Task: estimate the DD-PBE0 on HSE06 geometries result for Ga on Si's site next to Zn on Si's site in diamond cubic Si in Fd-3m (charge 0, spin 1/2, about Cs symmetry, nucleus: Si with 3 Si at 2.34 to 2.37 Å and 1 Ga at 2.38 Å, 4.53 Å from the atom with the most spin, mean of 2 alike) (remark: probably depends on the cell's size).
Answer: net spin within the atom's Voronoi cell 0.018 electrons

Task: estimate the CCSD(T)//ωB97X-D3(BJ) result for the gas-phase dissociative ionization e⁻ + HfI(NMe2) → HfI⁺ + NMe2 + 2 e⁻ (remark: not checked against measurements).
Answer: 0 K thermochemical threshold energy 11.13 eV

Q: What does ωB97X-D3(BJ) give for gaseous [(LiCl)2]⁻ (doublet, rearranged, anion of: lithium chloride dimer) (remark: the ion is at best metastable)?
A: The lowest Hirshfeld spin population on a single Cl atom is 0.00 and the maximum Hirshfeld spin population ρs(Cl) is 0.02.

Task: estimate the transition-state theory on r²SCAN+rVV10 result for the reaction MoO2Cl2 → MoOCl2* + O* at a full inhibitor layer of hexanethiol (bound by HexSH → C6H13* + S* + ½ H2; 2.6 per nm²) on bare Mo(110) surface (supercell area 1.54 nm², p_gas = 10 Pa) (remark: not checked against measurements; from a constrained structure, not a true saddle; other bonds change too; the inhibitors move aside, over an unknown barrier; with estimated vibrations).
Answer: log10 of the reverse rate constant in s⁻¹ at 400 °C 12.4 and log10 of the forward turnover frequency in s⁻¹ at 400 °C, neglecting the reverse reaction 4.2

Task: estimate the r²SCAN+rVV10 result for the reaction O-H* + MoO2Cl2 → O-MoO2Cl* + HCl at a full inhibitor layer of (dimethylamino)trimethylsilane (bound by SiMe3(NMe2) + H* → SiC3H9* + C2H7N; 2.5 per nm²), less one molecule per cell, on amorphous Si2N2O slab bearing NH2 (1.7 nm⁻²), OH (3.4 nm⁻²) and NH (3.4 nm⁻²) (1.18 nm² supercell) (remark: one patch of a glass that a learned potential made; the slab has a lower form).
Answer: partial charge of the reacting O atom at the transition state from Bader analysis -1.44 e, partial charge of the reacting H atom at the transition state from Bader analysis 0.58 e, partial charge of the reacting N atom at the transition state from Bader analysis -1.51 e, partial charge of the reacting Mo atom at the transition state from Bader analysis 2.57 e and partial charge of the reacting Cl atom at the transition state from Bader analysis -0.62 e

Task: estimate the ωB97M-V//ωB97X-D3(BJ) result for the gas-phase ion-pair formation e⁻ + GaCl2(dmp) → GaCl2⁻ + dmp⁺ (rearranged) + e⁻ (dmp: 3-dimethylaminopropyl) (remark: not checked against measurements).
Answer: 0 K thermochemical threshold energy 6.00 eV

Q: What does r²SCAN give for Si on Hf's site next to interstitial H in monoclinic HfO2 in P21/c (charge -1, atom: O with 1 Si at 1.63 Å and 2 Hf at 2.10 to 2.20 Å, 1.6 Å from the defect)?
A: The net Bader charge on O in the ground state is -1.50 e and the shift in the QTAIM atomic charge of O from its value in the defect-free crystal is -0.21 e.

Task: estimate the ωB97M-V//ωB97X-D3(BJ) result for the gas-phase dissociation RhH(PF3)4 → RhH(PF3)3 + PF3 (remark: not checked against measurements).
Answer: energy required to break the bond at T = 0 K 1.29 eV

Task: estimate the DD-PBE0 on HSE06 geometries result for the Zr_Si-V_Si complex in alpha-quartz silicon dioxide (charge -1, spin 1/2, about C1 symmetry, nucleus: O with 2 Si at 1.61 to 1.62 Å, 2.72 Å from the atom with the most spin).
Answer: isotropic ¹⁷O hyperfine constant A_iso -4.60 MHz, uniaxial hyperfine constant b of the oxygen-17 nucleus (A∥ = a + 2b) -1.63 MHz, nuclear quadrupole coupling constant of ¹⁷O -5.78 MHz and net spin within the atom's Voronoi cell 0.007 electrons

Q: What does harmonic transition-state theory on rev-vdW-DF2 give for the dissociation of adsorbed CH3CO into adsorbed CH3C and O on W(110) (remark: this method missed its lab check on barriers)?
A: The log10(kf/s⁻¹) at 200 °C is 11.8, the log10(kf/s⁻¹) at 300 °C is 12.1, the log10(kf/s⁻¹) at 400 °C is 12.3 and the log10 of the site-normalized backward rate constant in s⁻¹ at unit coverages, 300 °C is -4.7.

Task: estimate the r²SCAN result for Al at the coincidence interface of Cu(111) with Ti(0001) (substituting on the most compressed Cu site, one solute atom per 0.66 nm², matched at 4:3 surface cells, rotated by 30°, Ti strained by -0.6% and -0.6%) (remark: not checked against measurements; an idealized interface, with no sites tried inside the Ti).
Answer: impurity segregation energy with respect to the substitutional position in bulk Cu (negative = attractive) 0.00 eV

Q: What does LAK on r²SCAN geometries give for an O atom (bonded to 3 Ga; 3.57 Å from the defect) at an O vacancy holding one H (charge -1; as H on metal; the missing O was bonded to 2 Ga and 1 Zn; nearest metals Ga at 1.2 Å, Ga at 1.8 Å, Zn at 2.5 Å, Ga at 3.3 Å and Ga at 3.3 Å) in Ga-Zn-O in the amorphous phase (Ga:Zn at. ratio 5:1) (remark: such values missed their lab check; a learned potential made the glass; metals trap two of the electrons, and in HSE06 such forms are almost never as stable as charge +1)?
A: The ¹⁷O C_Q is 4.96 MHz.

Q: What does RPBE//rev-vdW-DF2 give for CH3CC adsorbed on the (010) surface of ScSi with mixed Sc/Si termination (lattice parameters c < a < b) (remark: the same calculation in rev-vdW-DF2 missed its lab check)?
A: The formation energy referenced to gas-phase CH4 and H2 is 4.23 eV.

Task: estimate the r²SCAN result for half-Heusler NiMgSb in F-43m (remark: not checked against measurements).
Answer: Fermi surface area (both spin channels included) 29.2 Å⁻², ⟨vF⟩ 7.41 ×10⁵ m/s and density of states at the Fermi level 0.472 states/(eV atom)

Q: What does ωB97M-V/SMD//B3LYP-D4 give for the sixth transition state in the aqueous cleavage of the Si-N bond of Si(SiH3)(NH2)2-NHSiH3 (a cluster model of silicon-rich nitride) by HF (3 further explicit waters, etchant at 1 mol/L, associative path; at this point: Si-N breaks)?
A: The Wiberg bond index (WBI) for the Si-N bond to the departing group is 0.19, the IAO-derived charge of the silicon center is 1.46 e and the leaving N atom charge (IAO) is -0.97 e.

Task: estimate the r²SCAN result for glide on (111) with slip vector 1/2[1-10] in cadmium telluride in F-43m (on the shuffle plane, slip plane stretched equibiaxially by 2%).
Answer: magnitude of the slip vector 4.730 Å

Q: What does rev-vdW-DF2 give for CH3CH(CH3)NC(CH2)NCH(CH3)CH3 on the mixed nickel/silicon-terminated NiSi (111) surface?
A: The shortest C-Si distance (adsorbate C, surface Si) is 2.22 Å, the shortest N-Si distance (adsorbate N, surface Si) is 1.82 Å, the shortest N-Ni distance (adsorbate N, surface Ni) is 2.23 Å, the maximum C-C bond length within the adsorbate is 1.53 Å and the r_max(C–N), adsorbate-internal bonds is 1.50 Å.

Task: estimate the PBE0-D3(BJ) on r²SCAN+rVV10 geometries result for the reaction Hf-O + HCl → Hf-Cl + H-O of one molecule with one Hf-O bond in amorphous-phase HfSiO4 (mean of representative bonds, n = 2) (remark: barely checked against measurements; a learned potential made the glass; probably about 0.2 eV too low, to judge by coupled cluster on molecules; the search is unsure in glasses with a metal; many such bonds gave no path; the molecule may have easier ways to react; at some sites the attacked bond doesn't fully break).
Answer: transition-state energy relative to the gas-phase molecule and pristine glass 0.75 eV

Task: estimate the HSE06 (partly with r²SCAN force constants) + T-matrix and Boltzmann transport result for the point defect C_i in cubic boron arsenide (q = +1, S = 1/2, n_def = 1 × 10²⁰ cm⁻³, no scattering by free electrons or holes) (remark: the same calculation in r2SCAN missed its lab check on dopants that give free carriers; leaves out scattering by the defect's spin or reorientation; from a small supercell, whose images affect the defect strongly).
Answer: relative lowering of the 300 K lattice thermal conductivity 90 % and increase in inverse thermal conductivity at 300 K 5.5 m K/kW

Task: estimate the HSE06-D3(BJ)//r²SCAN+rVV10 result for the ligand transfer F* + CCl4 → Cl* + CFCl3, which hands Cl to a top Zr atom (originally bonded to 6 F) on β-ZrF4(100) surface (1.54 nm² surface cell) (remark: not checked against measurements).
Answer: pre-reaction adsorption energy, negative for a bound state -0.47 eV, reaction energy at infinite separation of both reactants and products -0.01 eV, energy change from the separated reactants to the products as adsorbed, desorption not included -0.05 eV and energy change on desorption of the gaseous product 0.04 eV

Q: What does HSE06 on r²SCAN geometries give for a Ga atom (neighbours O at 1.91, 1.95, 2.06 and 2.06 Å; H at 1.57 Å; nearest metal Ga at 2.94 Å; 1.57 Å from the defect) at an O vacancy holding one H (charge +1; as H on metal; the missing O was bonded to 2 Ga and 1 Zn; nearest metals Ga at 1.9 Å, Zn at 2.4 Å, Ga at 2.9 Å, Ga at 3.0 Å and In at 3.5 Å) in InGaZnO4 with an amorphous structure (remark: such values missed their lab check; a learned potential made the glass)?
A: The NQCC C_Q for Ga-71 is -22.1 MHz and the quadrupolar asymmetry parameter ηQ is 0.66.

Task: estimate the r²SCAN result for Ti migration by the vacancy mechanism in TiB2 in P6/mmm (self-diffusion) (remark: not checked against measurements; activation energies built on it missed their lab check).
Answer: in-plane migration barrier, (001) plane 6.08 eV and upper bound on the barrier to 3D long-range migration, Em 8.68 eV

Task: estimate the r²SCAN with HSE06 band edges result for the point defect P_O in ferroelectric LN (at the chemical-potential limit giving the lowest formation energy, Δμ(P) = -0.66 eV, Δμ(O) = -3.46 eV (elemental references)) (remark: not checked against measurements).
Answer: defect formation energy of the +4 charge state for EF at the valence band edge -10.83 eV, defect formation energy of the +3 charge state for EF at the valence band edge -7.83 eV, defect formation energy of the +1 charge state for EF at the valence band edge 0.35 eV, defect formation energy of the 0 charge state for EF at the valence band edge 4.46 eV and defect formation energy of the -1 charge state for EF at the valence band edge 8.09 eV

Task: estimate the r²SCAN-D4//ωB97X-D3(BJ) result for the gas-phase oxidative addition Ru(CH3)Cp(CO) + HCl → RuH(CH3)CpCl(CO) (remark: the same calculation in ωB97M-V missed its lab check on transition metals' reaction enthalpies; a species has a lower, rearranged form).
Answer: ΔH_rxn at 298 K -111.5 kJ/mol

Q: What does optB88-vdW//rev-vdW-DF2 give for the reaction Al(CH3CH(CH2)CH3)2Cl* → Al(CH3CH(CH2)CH3)2* + Cl* on Al/Sc-terminated Al3Sc(111) (remark: this method puts whole depositions too far uphill)?
A: The energy of reaction with all species adsorbed separately is -0.05 eV.

Task: estimate the r²SCAN result for a Si vacancy near the interface of SiO2 on Si(001) under 1.5% biaxial tension (7.6 Å into Si from interface 1, 4-fold Si-coordinated site) (remark: one site in one model; the same calculation in HSE06 missed its lab check).
Answer: 0/-1 trap level above the silicon valence band edge 0.30 eV

Q: What does rev-vdW-DF2 on r²SCAN+rVV10 geometries give for one He atom in amorphous AlN (at one cell's lowest site, centred 2.28 Å from the nearest atom of the undisturbed glass, closest contact He to Al 2.32 Å) (remark: not checked against measurements; a learned potential made the glass)?
A: The incorporation energy relative to the isolated gas species (negative if bound) is 0.63 eV.

Task: estimate the HSE06 at r²SCAN's lattice result for the point defect C_i in 4H-silicon carbide (4H polytype, charge -2, C1 symmetry, local vibrational mode: the highest of 2, an asymmetric C-C-Si stretch).
Answer: harmonic wavenumber 1370 1/cm

Task: estimate the r²SCAN result for a Ga atom (bonded to 4 O; 3.72 Å from the defect) at interstitial H (charge -1; as H on metal; nearest metals Ga at 1.6 Å, Zn at 1.7 Å, Ga at 2.5 Å, Ga at 3.0 Å and In at 3.0 Å) in non-crystalline In–Ga–Zn oxide with [In]:[Ga]:[Zn] = 2:3:1 (remark: not checked against measurements; a learned potential made the glass; usually not the lowest form at this charge; includes a lasting rearrangement of the glass; without the cell's charged background, about 0.2 eV higher per unit of positive charge; with the core hole its sign may differ).
Answer: Ga 1s XPS binding energy shift (initial-state approximation) referenced to the mean of all Ga sites in the defect-free film 0.17 eV and initial-state Ga 1s core-level binding energy shift relative to the same atom in the defect-free structure -0.09 eV

Q: What does scalar-relativistic MP2 give for an isolated pair of neutral V and Ta atoms (lowest electronic state found, head-on collision, by centre-of-mass energy) (remark: not checked against measurements; lacks spin-orbit coupling, which matters here; less sure, as one determinant describes the pair poorly; far from CCSD(T), as second order isn't enough)?
A: The distance of closest approach r0 at E = 1 eV is 1.453 Å and the distance of closest approach r0 at E = 3 eV is 1.425 Å.

Task: estimate the RPBE//rev-vdW-DF2 result for the fragmentation of adsorbed SiF3CH3 into CH3 and SiF3 adspecies on Si-terminated TaSi2(10-12).
Answer: ETS − EIS, with the adsorbed reactant as initial state 2.14 eV and energy of the activated complex relative to the reactant in the gas phase 2.22 eV

Q: What does HSE06 ΔSCF on r²SCAN geometries give for the N_O-H_i complex in anatase titania in I41/amd (charge 0, atom: N with 1 H at 1.03 Å, 3 Ti at 2.00 to 2.05 Å and 2 O at 2.53 Å, part of the defect) (remark: such values missed their lab check)?
A: The N 1s core-level binding energy shift relative to substitutional N on the O site in charge state -1 is 0.78 eV.